First-principles data

Formula, Symmetry, Theory, Result
monoclinic Sr4Ni2O7, C2/m, r²SCAN, centroid of the occupied O p-projected density of states -2.34 eV
hexagonal Zn2S3, P-6m2, r2SCAN+rVV10, ΔH_f -0.51 eV/atom
triclinic Bi2S6O21, P-1, r2SCAN+rVV10, bulk modulus B 37 GPa
monoclinic CuSn3As5, Cm, r2SCAN+rVV10, D_calc 5.75 g/cm³; decomposition energy (negative if stable) 87 meV atom⁻¹; E_coh 3.31 eV/atom; electronic density of states at the Fermi level N(E_F) 0.19 per eV per atom